First-principles data

layered hexagonal (held flat) Al0.67Sc0.33N with Zn on 8.33% of the cation sites and Hf on 8.33% of the cation sites, stress-free, one quasi-random Al24Sc16Hf4Zn4N48 cell; r2SCAN+rVV10; cell volume normalized per cation site 22.88 Å3; lattice parameter ratio c/a 1.258
polar orthorhombic Hf0.5Zr0.5O2 (space group 29) with cation-site Ho at 12.5% and compensating O vacancies on 3.12% of the O sublattice, stress-free, one quasi-random Hf14Zr14Ho4O62 cell; r2SCAN+rVV10; cell volume normalized per cation site 34.20 Å3; ⟨δ_polar⟩ of the anions from fluorite sites 0.236 Å
tetragonal (P42/nmc) HfO2 with Lu on 6.25% of the cation sites and compensating vacancies on 1.56% of the O sites, clamped to the polar phase's (111) plane at +2% biaxial strain, in its own lowest orientation, one quasi-random Hf30Lu2O63 cell; r2SCAN+rVV10 (remark: the tetragonal cell is distorted, and is tetragonal only on average); cell volume normalized per cation site 33.63 Å3; σ_∥ (mean in-plane stress, tensile positive) 2.2 GPa
polar orthorhombic ZrO2 (space group 29) with cation-site La at 6.25% and compensating O vacancies on 1.56% of the O sublattice, (111) film at -1% biaxial strain, one quasi-random Zr30La2O63 cell, uniform polarization reversal with oxygen crossing the cation planes, through Pbcm; r2SCAN+rVV10; volume per cation site at the transition state 33.65 Å3; calculated energy band gap (at the transition state) 3.78 eV
polar orthorhombic (Pca21) ZrO2 with Y on 3.12% of the cation sites and V on 3.12% of the cation sites, stress-free, one quasi-random Zr30YVO64 cell, lowest unconstrained path found for polarization reversal in 32 formula units; r2SCAN+rVV10; volume per cation site at the transition state 34.11 Å3; calculated energy band gap (at the transition state) 2.52 eV
orthorhombic antipolar ZrO2 (space group No. 61, Pbca) containing terbium on 12.5% of its cation sites and charge-balancing oxygen vacancies on 3.12% of its O sites, stress-free, one quasi-random Zr28Tb4O62 cell; r2SCAN+rVV10; cell volume normalized per cation site 34.58 Å3
AlN in the flat-layer P6_3/mmc-type hexagonal structure (planarity imposed), with Mg on 16.7% and Si on 16.7% of cation sites, clamped to the wurtzite phase's (0001) plane at +3% biaxial strain, one quasi-random Al32Mg8Si8N48 cell; r2SCAN+rVV10; cell volume normalized per cation site 19.02 Å3; lattice parameter ratio c/a 1.328; σ_∥ (mean in-plane stress, tensile positive) -13.2 GPa
polar orthorhombic Hf0.25Zr0.75O2 (space group 29) with cation-site Ga at 6.25% and compensating O vacancies on 1.56% of the O sublattice, stress-free, one quasi-random Zr23Hf7Ga2O63 cell, uniform polarization reversal with the polar and spacer layers swapping roles; r2SCAN+rVV10; volume per cation site at the transition state 33.67 Å3; calculated energy band gap (at the transition state) 4.13 eV